Simulation summary

Task: estimate the r2SCAN (VASP, relaxed, k points: 4) result for P in a void of the film (site 2, with 1 Ni and 6 Si as neighbours) at a contact of amorphous Ni0.50Si0.50 on Si, sample 3.
Answer: segregation energy from the bulk 0.32 eV, shift of the electron barrier -0.216 eV and volume added by the dopant 10.5 Å³

Task: estimate the r2SCAN (our DFT code, four layers) result for O adsorbed on a Zr/Hf/Zr(0001) sandwich structure strained by -1.3%.
Answer: O adsorption energy at 1/4 ML -6.18 eV

Task: estimate the a tunnelling model on r2SCAN (VASP, unrelaxed) result for B for Si in plane 3 (site 1, with 4 Si as neighbours) at a contact of amorphous Ti0.50Si0.50 on Si, wide sample 1.
Answer: log10 of the contact resistivity in Ω cm² -8.81

Task: estimate the r2SCAN (our DFT code, on VASP's structure) result for substitutional Ga on Si site 1 (4 Ti and 3 Si neighbors) in the film of the amorphous Ti0.50Si0.50/Si contact (sample 3).
Answer: segregation energy from the bulk -0.8 eV and shift of the electron barrier 0.021 eV

Task: estimate the the mean of r2SCAN and BEEF-vdW result for oxygen adsorbed on a Co bilayer on Ni(111).
Answer: O adsorption energy at 1/4 ML -2.57 eV, change in work function at 1/4 ML 0.63 eV and energy of swapping the top two layers under oxygen 0.00 eV/atom

Task: estimate the RPA (VASP, free layers: 2, k points: 12, layers: 4) result for oxygen adsorbed on a single atomic layer of platinum on palladium (111).
Answer: O adsorption energy from 1/2 to 1 ML 0.69 eV

Task: estimate the r2SCAN (our DFT code, on a learned potential's structure, grain ang: 11, mesh ang: 32) result for a Σ3(112) GB in W with Si segregated to the small-volume substitutional site.
Answer: segregation energy per defect -0.38 eV and boundary energy 0.36 J/m²

Q: What does kinetic Monte Carlo on BEEF-vdW (VASP) give for O_ads on Re(0001) covered with one monolayer of Ru and then dosed with 30 L of O2 at 200 K?
A: The oxygen coverage is 0.73 ML.

Q: What does the mean of r2SCAN and BEEF-vdW give for O adsorbed on an Ir/Tc/Ir(111) sandwich structure strained by +2%?
A: The O adsorption energy at 1/4 ML is -1.68 eV, the upright O vibration at 1/4 ML is 472 cm⁻¹ and the energy of swapping the top two layers under oxygen is -0.43 eV/atom.

Q: What does DFT (r2SCAN) give for the ruthenium (10-13) grain boundary in its second configuration with the tight site vacant?
A: The segregation energy per defect is -1.39 eV, the boundary energy is 2.117 J/m² and the excess volume is 0.446 Å.

Task: estimate the r2SCAN (VASP, relaxed) result for P for Ge in plane 2 (site 1, with 4 Ge as neighbours) at a contact of amorphous Ni0.50Ge0.50 on Ge, sample 3.
Answer: segregation energy from the bulk -0.62 eV, shift of the electron barrier -0.379 eV and volume added by the dopant -1.66 Å³

Task: estimate the LDA (CP2K, on a learned potential's structure, mesh ang: 28, transmission mesh ang: 130) result for a (21-30) grain boundary in Ru with S in hole 1 and O in hole 3.
Answer: specific resistance 1.113 fΩ m²